Simulation summary

reaction Ru(C6H6)(chd)* → Ru(cyclo[CCHCHCHCHCH])(chd)* + H* on Ru(0001) precovered with 1.3 chd per nm², 1.59 nm² cell, chd: 1,3-cyclohexadiene by harmonic transition-state theory on optB88-vdW//rev-vdW-DF2 (remark: the same calculation in rev-vdW-DF2 missed its lab check on clean surfaces' barriers; the search may have missed a lower arrangement of the layer; any barrier to entering the layer is left out; may be too fast, as any rise to the separated fragments isn't counted) => log10 of the reactive sticking probability at 300 °C, assuming no blocking by the layer 0.0
reaction Rh(cod)(Cp)* → Rh(cyclo[CCHCHCHCH])(cod)* + H* on Rh(111) precovered with 5.7 NH per nm², 1.57 nm² cell, cod: 1,5-cyclooctadiene by harmonic transition-state theory on RPBE//rev-vdW-DF2 (remark: any barrier to entering the layer is left out; may be too fast, as any rise to the separated fragments isn't counted) => log10 of the reactive sticking probability at 300 °C, assuming no blocking by the layer -19.8
surface reaction MoF6_ads → MoF5_ads + F_ads on Mo(110) with 5.3 × 10¹⁴ cm⁻² of preadsorbed H, supercell area of 1.12 nm² by harmonic transition-state theory on r2SCAN+rVV10//rev-vdW-DF2 (remark: the same calculation in rev-vdW-DF2 missed its lab check on clean surfaces' barriers; any barrier to entering the layer is left out; DFT didn't follow the whole path; the saddle is mainly another motion than the bond's breaking; may be too fast, as any rise to the separated fragments isn't counted; further bonds break past the saddle) => log10 of the reactive sticking probability at 300 °C, assuming no blocking by the layer 0.0
reaction Al(CH3CH(CH2)CH3)3* → Al(CH3CH(CH2)CH3)2* + CH3CH(CH2)CH3* on Al-terminated θ-CuAl2(001) precovered with 1.1 acac per nm², 1.83 nm² cell, acac: acetylacetonate by harmonic transition-state theory on RPBE//rev-vdW-DF2 (remark: the barrier may be too high, as the path starts above the reactants' lowest state; the layer rearranges into a higher form than its reference, and a lower one may exist; may be too fast, as any rise to the separated fragments isn't counted) => log10 of the reactive sticking probability at 300 °C, assuming no blocking by the layer -16.6
the reaction Ir(EtCp)(chd)* → Ir(chd)* + (EtCp)* on Ir(111) precovered with 1.2 (EtCp) per nm², 1.61 nm² cell, chd: 1,3-cyclohexadiene by harmonic transition-state theory on optB88-vdW//rev-vdW-DF2 (remark: the same calculation in rev-vdW-DF2 missed its lab check on clean surfaces' barriers; any barrier to entering the layer is left out; DFT didn't follow the whole path; the saddle is mainly another motion than the bond's breaking; may be too fast, as any rise to the separated fragments isn't counted) => log10 of the reactive sticking probability at 300 °C, assuming no blocking by the layer -2.0